DFT results

transition-state theory on r²SCAN+rVV10 predicts that diethylzinc adsorbed on a full inhibitor layer of (dimethylamino)trimethylsilane (bound by SiMe3(NMe2) + H* → SiC3H9* + C2H7N; 2.5 per nm²) on amorphous HfO<sub>2</sub> surface with an OH density of 6.7 nm⁻² (in-plane cell area 1.19 nm², pressure of the gas 10 Pa) (remark: not checked against measurements; one patch of a glass that a learned potential made; with estimated vibrations) has a log10 of the equilibrium fractional coverage by the intact molecule, ignoring reactions (250 °C) of -7.5.
transition-state theory on r²SCAN+rVV10 gives the reaction [C4H10O3P]* + HfI4 → I* + [C4H10O3P]HfI3* at a full inhibitor layer of butylphosphonic acid (bound by BuPO3H2 → PC4H10O3* + ½ H2; 5.4 per nm²), less one molecule per cell, on bare copper(111) (in-plane cell area 1.48 nm², pressure of the gas 10 Pa) (remark: not checked against measurements; a lower path may exist; from a constrained structure, not a true saddle; the reference layer relaxed to a lower form; the top may be a constrained point on the way into the layer; with estimated vibrations) a log10 of the net rate per site in s⁻¹, ignoring competing reactions (150 °C) of -20.8, a log10 of the net rate per site in s⁻¹, ignoring competing reactions (250 °C) of -17.0 and a log10 of the net rate per site in s⁻¹, ignoring competing reactions (350 °C) of -14.5.
transition-state theory on rev-vdW-DF2//r²SCAN+rVV10 gives the reaction O-[C4H12NSi]* + Mo(NMe2)4 → O-Mo(NMe2)3* + [C4H12NSi]NMe2 (Mo(NMe2)4 = tetrakis(dimethylamido)molybdenum) at a full inhibitor layer of bis(dimethylamino)dimethylsilane (bound by SiMe2(NMe2)2 + H* → SiC4H12N* + C2H7N; 2.1 per nm²), less one molecule per cell, on amorphous SiO2 with 4.1 OH per nm² (1.45 nm² cell, gas at 10 Pa) (remark: not checked against measurements; an unconfirmed saddle; one patch of a glass that a learned potential made; the reference layer relaxed to a lower form; the slab has a lower form; with estimated vibrations) a log10 of the net rate per site in s⁻¹, ignoring competing reactions (150 °C) of -21.8, a log10 of the net rate per site in s⁻¹, ignoring competing reactions (250 °C) of -18.3 and a log10 of the net rate per site in s⁻¹, ignoring competing reactions (350 °C) of -16.0.
rev-vdW-DF2//r²SCAN+rVV10 predicts that the reaction BuSH → SBu* + H* (by S-H scission, on the surface's metal atoms; BuSH = butanethiol) on bare cubic TaN(100), distorted (1.54 nm² cell) (remark: r2SCAN+rVV10 missed its lab check on barriers; a structure isn't fully relaxed; its electronic state is in doubt; the ideal slab's distortion is peculiar to this cell) has an activation barrier (from the adsorbed state) of 0.13 eV and a transition-state energy (relative to the separated reactants) of -1.08 eV.
rev-vdW-DF2//r²SCAN+rVV10 gives the reaction C2H5S* + H2 → C2H6S + H* at a full inhibitor layer of diethyl sulfide (bound by Et2S → C2H5S* + C2H5*; 2.5 per nm²) on bare ruthenium(0001) (1.57 nm² of surface per supercell) (remark: r2SCAN+rVV10 missed its lab check on layers' densities and losses; the reference surface relaxed to a lower form) a transition-state energy (relative to the separated reactants) of 0.88 eV, a reaction energy (from the separated reactants to the adsorbed products) of 0.78 eV, a reaction energy (from the separated reactants to the separated products) of 1.59 eV and a desorption energy of the gaseous product of 0.81 eV.
r²SCAN+rVV10 predicts that the reaction C2H5O* → C2H5* + O* at a full inhibitor layer of ethanol (bound by EtOH → C2H5O* + ½ H2; 5.9 per nm²) on bare molybdenum(110) (1.54 nm² of surface per supercell) (remark: the reference surface relaxed to a lower form; the top and products are at different molecules of the layer) has a O-C distance at the transition state (a bond that the reaction breaks) of 1.98 Å, a lower bound on the transition state's imaginary frequency of 689 cm-1 and a zero-point correction to the activation barrier of -0.10 eV.
transition-state theory on rev-vdW-DF2//r²SCAN+rVV10 predicts that the reaction MoOF4 → MoOF3* + F* at a full inhibitor layer of butanethiol (bound by BuSH → C4H9S* + ½ H2; 6.1 per nm²) on bare tungsten(110) (in-plane cell area 1.48 nm², pressure of the gas 10 Pa) (remark: not checked against measurements; from a constrained structure, not a true saddle; the top may be a constrained point on the way into the layer; with estimated vibrations) has a log10 of the reverse rate constant in s⁻¹ (400 °C) of -7.7 and a log10 of the reaction probability per collision (400 °C) of -12.7.
transition-state theory on r²SCAN+rVV10 predicts that the reaction O-H* + MoO2(acac)2 → O-MoO2(acac)* + Hacac (MoO2(acac)2 = bis(acetylacetonato)dioxomolybdenum) on TiN(111) with θ(O) = 1 at the next N sites and θ(H) = 1/3 on top of the O (in-plane cell area 1.62 nm², pressure of the gas 10 Pa) (remark: not checked against measurements; a structure isn't fully relaxed; other bonds change too) has a Arrhenius activation energy of desorption of the gaseous product (250 °C) of 0.89 eV, a log10 of the prefactor of desorption of the gaseous product in s⁻¹ (250 °C) of 19.7 and a log10 of the rate constant of desorption of the gaseous product in s⁻¹ (250 °C) of 11.2.